According to PET-OMat-S (machine-learned potential), Pt5RuGe2Si [Pm] (+1% biaxial strain in the (100) plane) has an elastic strain energy of 1.523 meV per atom and an average in-plane normal stress (+ tensile, − compressive) of 1.527 GPa.
At the PBE level, 4H-SiC (under uniaxial strain of -0.8% in the [0001] direction) shows an elastic strain energy of 1.279 meV per atom and a uniaxial stress σ (positive in tension) of -4.228 GPa.
According to r²SCAN+D3(BJ), tetragonal SnF$_{4}$ [I4/mmm] (ε$_{biax}$ = +1.6% in the (001) plane) has an elastic strain energy of 5.083 meV per atom and an average in-plane normal stress (+ tensile, − compressive) of 4.671 GPa.
At the Buckingham (force field) level, rutile TiO$_{2}$ (ε$_{biax}$ = +2.4% in the (001) plane) shows an elastic strain energy of 15.63 meV per atom and an average in-plane normal stress (+ tensile, − compressive) of 9.938 GPa.
At the PBE level, orthorhombic Si$_{3}$Ge$_{2}$Sn [Imm2] ((001) in-plane biaxial strain of +1%, no out-of-plane cell relaxation) shows an elastic strain energy of 2.160 meV per atom and an average in-plane normal stress (+ tensile, − compressive) of 1.507 GPa.
According to MACE-MPA-0 (machine-learned potential), GeSiO4 [Cmmm] (+2.4% uniaxial strain along [001]) has an elastic strain energy of 7.183 meV per atom and a uniaxial stress σ (positive in tension) of 10.58 GPa.
At the PET-OMat-S (machine-learned potential) level, rhombohedral MgCdSSe [R3m] (under uniaxial strain of +2.4% in the [0001] direction) shows an elastic strain energy of 3.174 meV per atom and a uniaxial stress σ (positive in tension) of 1.597 GPa.
According to PBE, trigonal ordered Sn$_{0.0625}$Ge$_{0.5625}$Si$_{0.375}$ [P3m1] (ε$_{biax}$ = +1.2% in the (0001) plane) has an elastic strain energy of 3.334 meV per atom and an average in-plane normal stress (+ tensile, − compressive) of 1.922 GPa.
At the EAM (force field) level, hexagonal MgAu$_{2}$Al [P6$_{3}$/mmc] (under uniaxial strain of -3% in the [0001] direction) shows an elastic strain energy of 6.906 meV per atom and a uniaxial stress σ (positive in tension) of -4.051 GPa.
According to PBEsol, a free-standing 2D crystal of Bi$_{2}$Te$_{3}$ (+3% uniaxial strain along the shortest lattice vector) has an elastic strain energy of 4.483 meV per atom and a 2D uniaxial stress σ (positive in tension) of 1.460 N/m.
According to PBE, GeSi2O6 [C2] (+1.5% uniaxial strain along [010], other dimensions held) has an elastic strain energy of 0.452 meV per atom and a uniaxial stress σ (positive in tension) of 1.163 GPa.
At the MACE-MPA-0+D3(BJ) (machine-learned potential) level, elpasolite InAgCs₂Cl₆ (uniaxially strained by +1% along [111]) shows an elastic strain energy of 0.252 meV per atom and a uniaxial stress σ (positive in tension) of 0.274 GPa.
According to optB88-vdW, rhombohedral Sr$_{2}$BiTaO$_{6}$ [R$\bar{3}$] ((0001) in-plane biaxial strain of +3%, no out-of-plane cell relaxation) has an elastic strain energy of 26.12 meV per atom and an average in-plane normal stress (+ tensile, − compressive) of 8.509 GPa.
According to PBE+D3(BJ), Sb2Se2Te [R-3m] (-1% biaxial strain in the (0001) plane) has an elastic strain energy of 1.537 meV per atom and an average in-plane normal stress (+ tensile, − compressive) of -0.878 GPa.
According to PET-MAD-S 1.6 (machine-learned potential), tetragonal Cu$_{2}$CdTiS$_{4}$ [I$\bar{4}$2m] (ε$_{biax}$ = -0.75% in the (110) plane) has an elastic strain energy of 0.662 meV per atom and an average in-plane normal stress (+ tensile, − compressive) of -0.757 GPa.
According to Stillinger-Weber (force field), tetragonal ordered CdS$_{0.5}$Se$_{0.5}$ [P$\bar{4}$m2] (under uniaxial strain of -2% in the [100] direction) has an elastic strain energy of 3.095 meV per atom and a uniaxial stress σ (positive in tension) of -1.892 GPa.